Crystal	Theory	Remark	Barrier height for holes going from the bottom layer to the top layer [eV]
BiTeBr/phosphorene bilayer	r2SCAN+rVV10 with HSE06 band edges	unreliable, as it has next to no gap; this method failed a lab check: barrier for holes	1.486
Bi2Te2Se/HfNI bilayer	r2SCAN+rVV10 with HSE06 band edges	unreliable, as it has next to no gap; this method failed a lab check: barrier for holes	0.339